Computed values

optB88-vdW on rev-vdW-DF2 geometries run on bare Cu(111), ordered monolayer of the phosphonic acid C4H11O3P (R-PO(OH)2 → RPO3* + H2, R = butyl), 5.21 molecules per nm², 2 per cell (remark: not checked against measurements; the molecules pull a cation off the surface, and may etch it) finished: energy of reaction per attached molecule starting from the unfunctionalised substrate and the gas (negative if downhill) = -1.04 eV
r2SCAN+rVV10 run on vacuum-separated Hf0.5Zr0.5O2 (001) slab containing 6 cation layers and constructed from the monoclinic structure (space group P21/c), Hf and Zr alternating by plane, 2×1 in-plane cell, bare surfaces, substitutional Dy on Hf (2) and O vacancies (1) per 53 Å² cell, dopants in the middle of the film (remark: not checked against measurements) finished: incorporation energy per Dy dopant from C-type Dy2O3, with monoclinic HfO2 as by-product = 0.530 eV per Dy
rev-vdW-DF2 run on amine-functionalized monoclinic HfO2(001) (3.8 bridging NH2 per nm², 3.8 bridging OH per nm²), band of the bend of NH bonded to two Hf and Mo (the lower in wavenumber of 2 such; one mode per cell) at the reacting site after the step N-H* + MoO2Cl2 → N-MoO2Cl* + HCl, lateral cell size 1.1 nm² (remark: not checked against measurements; the product may have lower forms) finished: integrated IR absorption intensity per cell, polarised along the surface normal = 0.1 km/mol
PBE0-D3(BJ)//ωB97X-D3(BJ) run on product complex of the gas-phase Cl/acac exchange between Co(acac)2 and BCl3, giving Co(acac)Cl + BCl2OC(CH3)(CHC(CH3)(O)), quartet; acac: acetylacetonate (remark: not checked against measurements) finished: ΔH(298 K) relative to separated reactants = -147.3 kJ/mol
r2SCAN+rVV10 on rev-vdW-DF2 geometries run on (111) face of bare palladium, ordered monolayer of the thiol C6H6S (R-SH → RS* + ½ H2, R = phenyl) (remark: this kind of calculation missed its lab check; r2SCAN+rVV10's magnetism here may be an artefact) finished: optimal packing density among 3.81, 4.36 and 5.09 (lowest energy per molecule) = 3.81 molecules/nm²
r2SCAN ΔSCF on r2SCAN+rVV10 geometries run on hydroxylated anatase TiO2 (001) facet with 4.7 singly coordinated OH groups per nm², Ti atom (in C3H8O2Ti; bonded to 2 O, and to 2 O of the surface) of the adsorbed product of the step (O)2Ti(OiPr)2* + H2O → (O)2Ti(OH)(OiPr)* + iPrOH (earlier: Ti(OiPr)4 binds at O-H and loses OiPr as iPrOH, then the grafted group loses OiPr as iPrOH to another O-H), coverage 0.78 × 10¹⁴ cm⁻² (remark: its lab check passed, but had no case like this; the real surface's full reconstruction is left out; the product may have lower forms; less sure for a transition metal in a compound) finished: Ti 2p3/2 chemical shift referenced to the substrate's own Ti 2p3/2 line = -0.72 eV, initial-state contribution to the Ti 2p3/2 core-level shift relative to the substrate peak = -1.37 eV, ΔBE_final(Ti 2p3/2) vs. substrate peak = 0.65 eV
r²SCAN run on an extra Si atom in amorphous Pd80Si20, relaxed from the largest voids, mean over sites (remark: not checked against measurements; a learned potential made the glass; some hops end in hardly any well) finished: solution energy at the easiest hop's saddle against bulk Si = -0.53 eV
r2SCAN+rVV10 run on ZnO, layered hexagonal, buckling suppressed by constraint, Be dopant on 25% of cation sites, pinned to the wurtzite polymorph's (0001) surface mesh, biaxial in-plane strain of +1%, cation disorder from a single Zn36Be12O48 SQS finished: ECN of Zn = 3.5, mean interatomic distance from Zn to its bonded neighbors = 1.918 angstrom, ECN of Be = 3.0, mean interatomic distance from Be to its bonded neighbors = 1.574 angstrom, ECN of O = 2.6, mean interatomic distance from O to its bonded neighbors = 1.750 angstrom